Computed values

hexagonal titanium diboride, point defect Sn_{Ti}, sublattice concentration 1/8
functional: BLYP
remark: doubtful: it includes the strain energy of another functional's geometry
substitutional energy: 8.1 eV